ScCdInO4 [R3m] / DFT-PBEsol / heat of formation -2.1 eV/atom
trigonal HfTiInN [P$\bar{3}$m1] / mBEEF / heat of formation -1.1 eV/atom
Sr3Al2O6 [I4/mmm] / vdW-DF-cx / heat of formation -3.2 eV/atom [expt.: Sr3Al2O6 (Pa-3): formation enthalpy = -844.79 kcal/mol (298 K)]
orthorhombic Sc$_{3}$Se [Cmcm] / DFT-r2SCAN / heat of formation -0.9 eV/atom